An In atom (bonded to 6 O; 2.94 Å from the defect) at an O vacancy holding two H (charge +2; as one H on metal and a hydroxyl; the missing O was bonded to 3 Ga; nearest metals Ga at 1.9 Å, Ga at 2.0 Å, Ga at 2.4 Å, In at 3.3 Å and Ga at 3.3 Å) in amorphous InGaO_x (In/Ga = 1/1) was studied in HSE06 on r2SCAN geometries (remark: such values missed their lab check, which had only other elements; a learned potential made the glass; the sign means little, as η is near 1), where its C_Q(¹¹⁵In) equals 73 MHz.
An In atom (bonded to 6 O; 3.67 Å from the defect) at an O vacancy with one H 3.3 Å away (charge -1; as H on metal; the missing O was bonded to 3 In and 1 Zn; the metals nearest to the vacant site are In at 1.8 Å, In at 1.9 Å, In at 2.0 Å, In at 3.4 Å and In at 3.5 Å) in amorphous In-Zn oxide (In:Zn = 2:1) was studied in r2SCAN (remark: such values missed their lab check, which had only other elements; a learned potential made the glass; metals trap two of the electrons, and in HSE06 such forms are almost never as stable as charge +1), where its C_Q(¹¹⁵In) equals -307 MHz and its quadrupolar asymmetry parameter ηQ equals 0.57.